Calculated properties

| formula | case | method | remark | result |
|---|---|---|---|---|
| Ge | substitutional nitrogen atom (N<sub>Ge</sub>), in its lowest form at each charge | DD-r2SCAN | - | isotropic principal value of the elastic dipole (positive if it expands the crystal) (charge 0) -10.1 eV |
| amorphous InGaZnO_x (In/Ga/Zn molar ratio 2/3/1) | O atom (bonded to 2 In and 1 Ga at 1.95 to 2.13 Å), defect-free, quenched sample 1 | r2SCAN with semicore states | such values missed their lab check; a learned potential made the glass | quadrupole coupling C_Q of ¹⁷O 6.02 MHz |
| unmodified tantalum (110) | ordered monolayer of the carboxylic acid C9H18O2 (R-COOH → RCOO* + ½ H2, R = octyl), 5.21 molecules per nm², 2 per cell | r2SCAN+rVV10 on rev-vdW-DF2 geometries | this kind of calculation missed its lab check; such changes were mostly too negative; a carboxylate has bent over, and binds through its carbon too | change in work function on coating -1.73 eV |
| a-SiO<sub>2</sub> slab with 4.1 surface OH per nm² | reaction Ru(acac)2(CO)2 → Ru(acac)2(CO)* + CO (Ru(acac)2(CO)2 = bis(acetylacetonato)dicarbonylruthenium) at a full inhibitor layer of (dimethylamino)trimethylsilane (bound by SiMe3(NMe2) + H* → SiC3H9* + C2H7N; 2.8 per nm²), 1.45 nm² cell, gas at 10 Pa | transition-state theory on HSE06-D3(BJ)//r2SCAN+rVV10 | not checked against measurements; a higher saddle may lie on the way; from a constrained structure, not a true saddle; one patch of a glass that a learned potential made; the separated products may be too high; the slab has a lower form; with estimated vibrations | log10 of the net rate per site in s⁻¹, ignoring competing reactions (150 °C) -30.6; log10 of the net rate per site in s⁻¹, ignoring competing reactions (250 °C) -25.5; log10 of the net rate per site in s⁻¹, ignoring competing reactions (350 °C) -22.0 |
| amorphous In-Ga-Zn oxide (In:Ga:Zn = 4:2:3) | Ga atom (bonded to 4 O and 1 H; to 4 O without the defect; 2.15 Å from the defect) at interstitial H (charge -1; as H on metal; nearest metals In at 1.8 Å, In at 2.0 Å, Ga at 2.1 Å, In at 2.6 Å and In at 3.5 Å) | r2SCAN | not checked against measurements; a learned potential made the glass; usually not the lowest form at this charge; without the cell's charged background, about 0.2 eV higher per unit of positive charge; with the core hole its sign may differ | initial-state Ga 1s binding-energy shift (relative to its element's mean in the defect-free film) -0.10 eV; initial-state Ga 1s binding-energy shift (relative to the same atom without the defect) -0.10 eV |
| the gas-phase reaction PH2(iPr) → PH2 + iPr | - | r2SCAN-D4//PBE0-D3(BJ) | - | bond dissociation enthalpy at 298 K 251.1 kJ/mol |
| gas-phase ion-pair formation e⁻ + CuCp(N2) → CuCp⁻ + N2⁺ + e⁻ | - | ωB97M-V//ωB97X-D3(BJ) | not checked against measurements; a structure keeps a stray imaginary mode | thermochemical threshold energy at 0 K 16.16 eV |
| amorphous In-Ga-Zn oxide (In:Ga:Zn = 1:2:1) | Zn atom (bonded to 4 O; 2.46 Å from the defect) at an O vacancy holding two H (charge +2; as one H on metal and a hydroxyl; the missing O was bonded to 1 In, 2 Ga and 1 Zn; nearest metals Zn at 1.8 Å, In at 2.0 Å, Ga at 2.4 Å, Ga at 2.8 Å and Ga at 3.2 Å) | r2SCAN | such values missed their lab check; a learned potential made the glass; includes a lasting rearrangement of the glass; the sign means little, as η is near 1 | quadrupole coupling C_Q of ⁶⁷Zn 12.4 MHz; field-gradient asymmetry η 0.97 |